DFT results

We ran ωB97M-V without VV10//ωB97X-D3(BJ) on gaseous SeMe(NiPr2) (name: (diisopropylamido)(methyl)selenium) (remark: not checked against measurements) and found that its isotropic static electronic polarizability is 18.5 Å3. When Hf-site Sc complexed with H in an interstitial position in monoclinic hafnium oxide (space group P2$_1$/c, no. 14) (charge +1, spin 1/2, about C1 symmetry, nucleus: O with 1 H at 1.84 Å, 2 Hf at 2.05 to 2.18 Å and 1 Sc at 2.11 Å, 2.69 Å from the atom with the most spin) is calculated with hybrid DFT (HSE06), the isotropic ¹⁷O hyperfine constant A$_{iso}$ is -14.5 MHz, the anisotropic ¹⁷O hyperfine coupling constant b (A∥ = a + 2b) is -12.2 MHz, the C$_Q$(¹⁷O) is -1.16 MHz, the EFG asymmetry parameter η is 0.34, the ∫(ρ↑ − ρ↓) dV over the atom's Voronoi cell is 0.071 electrons and the local s-channel spin population (PAW-sphere projection) is 0.002 electrons. We ran LAK ΔSCF on r²SCAN geometries on an added Si atom (bonded to 1 C at 1.99 Å, 2 Al at 2.72 to 2.73 Å and 1 Hf at 3.22 Å; in the electrode's outer plane) at Si on Ti's site (in the electrode's outer plane) in a stack of monoclinic HfO$_2$(001) slab confined between the (001) faces of two Ti$_3$AlC electrodes (remark: atoms' shifts narrowly missed their lab check; one small model of the interface; atoms move off their sites; the stack's own moments are left out; the oxide's binding energies are probably too high) and found that its Si 2p core-electron binding energy (CEBE) from the Fermi level, with one-line calibration to experiment is 100.03 eV. We ran DFT (PBEsol) on layered hexagonal (held flat) GaN with In on 8.33% of the cation sites (clamped to the wurtzite phase's (0001) plane at +3% biaxial strain, one quasi-random Ga44In4N48 cell) (remark: not checked against measurements) and found that its lattice parameter a is 3.308 Å and its lattice constant c is 4.837 Å.